BH2N(CH3)2 adsorbate on Mo(321)
functional: RPBE//rev-vdW-DF2
remark: the same calculation in rev-vdW-DF2 missed its lab check
adsorption energy (negative if bound): -1.33 eV
formation energy (against BH3(g), NH3(g), CH4(g) and H2(g)): -0.61 eV

Si-O bond breaking by H2O, with assistance from H3PO4, in the water-solvated Si(OH)3-OSiH3 cluster model of SiO2, 3 additional explicit H₂O, etchant at 1 mol L⁻¹, associative reaction path
functional: DLPNO-CCSD(T)/CBS//B3LYP-D4 plus ωB97M-V/SMD solvation
remark: this method missed its lab check; in ωB97M-V/SMD it lies below a neighboring minimum, so is no barrier from that side
Gibbs energy of the third transition state relative to the separated reactants (H transfer, 25 °C): 88.3 kJ/mol
Gibbs energy of the fourth transition state relative to the separated reactants (Si-O breaks, 25 °C): 94.7 kJ/mol

one Ti atom on free-standing monolayer 1H-WS2 with two neighbouring S vacancies in the upper face
functional: r2SCAN+rVV10
remark: not checked against measurements
barrier to pass through the sheet from where it lands (from above): 4.01 eV
barrier to pass through the sheet from where it lands (from below): 1.81 eV

pristine m-HfO2(001), ordered monolayer of the thiol C11H24S (R-SH → RS* + H*, R = undecyl, H* on a surface anion), coverage 3.79 molecules nm⁻², 1 per surface cell
functional: BEEF-vdW on rev-vdW-DF2 geometries
remark: not checked against measurements
reaction energy per molecule (from the uncoated surface and the gas, negative if favourable): -1.60 eV

hydrogenated amorphous silicon, with 10% H (modelled as H12Si108), reaction Si-H + H2 → Si-H + H2 of one molecule with one Si-H bond, at one 1.5 Å bond picked for a low transition state, with the attacked Si bonded to 1 H and 3 Si, and the leaving H to 1 Si
functional: PBE0-D3(BJ) on r2SCAN+rVV10 geometries
remark: barely checked against measurements; a learned potential made the glass; other bonds change too; some cells of the glass have a lower form; probably about 0.2 eV too low, to judge by coupled cluster on molecules; the highest of 2 saddles; a higher saddle may lie on the way
transition-state energy (relative to the free gas and the empty glass): 1.91 eV

gas-phase DEA reaction TiCl2(NH2)2 + e⁻ → TiCl(NH2)2 + Cl⁻
functional: CCSD(T)//ωB97X-D3(BJ)
remark: not checked against measurements; some of this molecule's thresholds have a large triples correction
thermochemical threshold energy at 0 K: 0.84 eV

methylated amorphous SiO2 with 2.8 × 10¹⁴ Si-CH3/cm² and 1.4 × 10¹⁴ OH/cm² (SiOCH model), reaction Ru(PhEt)(Et-chd) → Ru(PhEt)* + Et-chd (Ru(PhEt)(Et-chd) = (1-ethyl-1,4-cyclohexadiene)(ethylbenzene)ruthenium) at a full inhibitor layer of butylphosphonic acid (bound by BuPO3H2 + OH* → PC4H10O3* + H2O; 0.7 per nm²), 1.45 nm² slab cell, gas phase at 10 Pa
functional: transition-state theory on optB88-vdW//r2SCAN+rVV10
remark: not checked against measurements; no saddle was found; one patch of a glass that a learned potential made; the products lie above the transition state; the slab may have a lower form; with estimated vibrations
log10 of the net rate per site in s⁻¹, ignoring competing reactions (150 °C): -36.6
log10 of the net rate per site in s⁻¹, ignoring competing reactions (250 °C): -29.6
log10 of the net rate per site in s⁻¹, ignoring competing reactions (350 °C): -24.8

aluminum nitride (P63mc, no. 186), ordered P-for-N substitution (1 per 8 N sites), WZ structure, P3m1 Al8N7P cell, charge state q = 0, tension ∥ [0001], other σij = 0
functional: DFT-r2SCAN
transverse strain (along [2-1-10], at 1% tensile strain): -0.2 %
transverse strain (along [2-1-10], at 2.5% tensile strain): -0.5 %
transverse strain (along [2-1-10], at 5% tensile strain): -0.8 %
transverse strain (along [2-1-10], at 7.5% tensile strain): -1.1 %
transverse strain (along [2-1-10], at 10% tensile strain): -1.4 %
transverse strain (along [2-1-10], at 11.2% tensile strain): -1.5 %

zincblende gallium arsenide (F-43m, no. 216), oxygen at the arsenic position, q = -1, O relaxed off-site, no electron–phonon scattering, defect density 1e20 cm⁻³
functional: PBEsol (partly with r2SCAN force constants) + T-matrix and Boltzmann transport
remark: the same calculation in r2SCAN missed its lab check on dopants that give free carriers; the defect's scattering is probably a little low; from a small supercell, whose images affect the defect strongly; rough, as an atom is too loosely held to be harmonic
lattice thermal conductivity at 300 K (with only the defect's force-constant change): 10.5 W/(m K)

CO2 adsorbate on hydroxylated rutile SnO2(110) with surface densities of 4.7 nm⁻² terminal OH and 4.7 nm⁻² bridging OH, associative (non-dissociative) adsorption at 0.78 nm⁻²
functional: HSE06-D3//r2SCAN+rVV10
remark: not checked against measurements; depends on the slab's thickness
adsorption energy (negative if bound): -0.30 eV

amorphous In-Ga-Zn oxide (In:Ga:Zn = 5:1:3), In atom (neighbours O at 2.09, 2.09, 2.10 and 2.14 Å; nearest metal In at 3.01 Å; 2.12 Å from the defect) at an O vacancy (charge +1; the missing O was bonded to 4 In; nearest metals In at 1.9 Å, In at 2.1 Å, In at 2.1 Å, In at 2.5 Å and Zn at 3.2 Å)
functional: HSE06 on r2SCAN geometries
remark: a learned potential made the glass; the structure isn't a minimum in HSE06; it may ionize in a larger cell; this form is never the stable one in HSE06
net s spin on the atom (in its PAW sphere): 0.024 electrons
net p spin on the atom (in its PAW sphere): 0.025 electrons
net d spin on the atom (in its PAW sphere): 0.010 electrons

clean tungsten (110) surface, (cyclopentadienyl)tris(dimethylamido)hafnium adsorbed on a full inhibitor layer of HCOOH (bound by HCOOH → CHO2* + ½ H2; 7.4 per nm²), less one molecule per cell,, 1.48 nm² slab cell, gas phase at 10 Pa
functional: transition-state theory on rev-vdW-DF2//r2SCAN+rVV10
remark: not checked against measurements; with estimated vibrations
log10 of the equilibrium fractional coverage by the intact molecule, ignoring reactions (250 °C): -7.9

rutile TiO2 supercell (8 formula units) with 4 Al and 4 Sb substituting for Ti atoms, stress-free P-421m cell, most stable ordering found, in the frame of the ideal rutile cell with a ≤ b
functional: PBEsol on r2SCAN+rVV10 geometries
remark: not checked against measurements
mean Born effective charge of Al along a: 2.99 e
mean Born effective charge of Al along b: 2.99 e
mean Born effective charge of Al along c: 3.61 e
mean Born effective charge of Sb along a: 4.86 e
mean Born effective charge of Sb along b: 4.86 e
mean Born effective charge of Sb along c: 4.66 e

amorphous mixed oxide of indium, gallium and zinc in the atomic proportions 2:2:1, O atom (bonded to 1 In, 2 Ga and 1 Zn at 1.86 to 2.18 Å), melt-quench model no. 1, without defects
functional: r2SCAN with semicore states
remark: such values missed their lab check; a learned potential made the glass
quadrupole coupling C_Q of ¹⁷O: -3.33 MHz

Ni8Bi8SI (P4), r2SCAN structure
functional: PBEsol + Boltzmann transport with a constant mean free path
remark: not checked against measurements
transverse orbital magnetoresistance Δρ/ρ (averaged over three axes, with field times mean free path at 100 T nm): 2.4 %
transverse orbital magnetoresistance Δρ/ρ (averaged over three axes, with field times mean free path at 1000 T nm): 70 %
longitudinal orbital magnetoresistance Δρ/ρ (averaged over three axes, with field times mean free path at 100 T nm): 1.1 %
longitudinal orbital magnetoresistance Δρ/ρ (averaged over three axes, with field times mean free path at 1000 T nm): 20 %

formation of CHCHCHCHCH(ad) from an adsorbed Cp ligand on (111)-oriented iridium
functional: harmonic transition-state theory on rev-vdW-DF2
remark: this method missed its lab check on barriers
log10 of the forward rate constant in s⁻¹ (200 °C): 1.6
log10 of the forward rate constant in s⁻¹ (300 °C): 3.7
log10 of the forward rate constant in s⁻¹ (400 °C): 5.1
log10 of the backward rate constant in s⁻¹ (300 °C): 4.2

(001)-oriented silicon with a chemisorbed hydrogen adlayer (2×1 reconstruction), reaction SiH3CH3(g) + H* → SiH2CH3* + H2(g) (exchange with a surface group; the two bonds swap partners) at a surface Si atom, A_cell = 2.36 nm²
functional: transition-state theory on HSE06-D3(BJ)//r2SCAN+rVV10 with a CCSD(T) cluster correction
remark: not checked against measurements
log10 of the rate constant of crossing the barrier in s⁻¹ (from the adsorbed state, 800 °C): -0.2

hexagonal lanthana, vacant oxygen site, most stable geometry for each charge state
functional: DFT-HSE06
remark: the supercell may bias an open shell's anisotropy; its two charges lie on unlike sites or axes; not checked against measurements
transition level above the valence band top at a hydrostatic volume change of -1.5% (+2/+1): 3.684 eV
transition level above the valence band top at a hydrostatic volume change of +1.5% (+2/+1): 3.671 eV
transition level above the valence band top at -2% biaxial strain in the (001) plane (+2/+1): 3.785 eV
transition level above the valence band top at +2% biaxial strain in the (001) plane (+2/+1): 3.543 eV
transition level above the valence band top at -1% strain under uniaxial stress along [100] (+2/+1): 3.656 eV
transition level above the valence band top at +1% strain under uniaxial stress along [100] (+2/+1): 3.656 eV

perovskite BaTiO3:Sc,Ta (1 Sc_Ti + 1 Ta_Ti per 8 f.u.), lowest-energy configuration found, zero stress, space group Cm, pseudocubic axes with a ≤ b ≤ c
functional: DFT-PBEsol
remark: not checked against measurements; includes local shifts around the defects
mean polar displacement of Ti along a: 0.070 Å
mean polar displacement of Ti along b: 0.070 Å
mean polar displacement of Ti along c: 0.146 Å

tetragonal PTO (P4mm, no. 99), cobalt interstitial, each chemical potential set to the energy per atom of the pure element
functional: DFT-HSE06
remark: a lower state may be missing; a hybrid suits this metal reservoir poorly; not checked against measurements
formation energy with Fermi level in mid gap: 0.48 eV
most stable charge with Fermi level in mid gap: 2 e
formation energy with Fermi level at valence band top (charge +3): -3.45 eV
formation energy with Fermi level at valence band top (charge +2): -2.67 eV
formation energy with Fermi level at valence band top (charge +1): -0.59 eV

OH-terminated amorphous TiO2 (4.1 OH nm⁻²), reaction O-H* + HfCp(NMe2)3 → O-Hf(C5H5)(NMe2)2* + HNMe2 (HfCp(NMe2)3 = (cyclopentadienyl)tris(dimethylamido)hafnium), in-plane cell area 1.46 nm²
functional: r2SCAN+rVV10
remark: one patch of a glass that a learned potential made
length of the new Hf-O bond in the product: 2.42 Å

gas-phase reaction Sn(OMe)4 + HF → SnF(OMe)3 + MeOH
functional: transition-state theory on r2SCAN-D4//PBE0-D3(BJ)
remark: not checked against measurements; the saddle lies below the separated products; the reactants first form a complex; the barrier from the reactants' complex may be much higher; at the collision or kT/h limit
log10 of the rate per molecule in s⁻¹ under 100 Pa of the co-reactant (200 °C): 6.9
log10 of the rate per molecule in s⁻¹ under 100 Pa of the co-reactant (300 °C): 6.9

InAl7N8 (Cm), Mo on In's site, an ordered alloy
functional: DFT-HSE06
remark: less sure for a partly filled d or f shell; the host's gap may be too narrow
transition level above valence band (+3/+2): 1.02 eV
transition level below conduction band (+3/+2): 3.53 eV
transition level above valence band (+2/+1): 1.66 eV
transition level below conduction band (+2/+1): 2.89 eV
transition level above valence band (+1/0): 3.65 eV
transition level below conduction band (+1/0): 0.90 eV

H-passivated Ge(100)-2×1 surface with H–Ge–Ge–H dimers, ordered monolayer of the alkene C13H26 (Ge-H* + R-CH=CH2 → Ge-CH2CH2R*, R = undecyl), coverage 3.13 molecules nm⁻², 1 per surface cell
functional: BEEF-vdW on rev-vdW-DF2 geometries
remark: not checked against measurements
reaction energy per molecule (from the uncoated surface and the gas, negative if favourable): -1.79 eV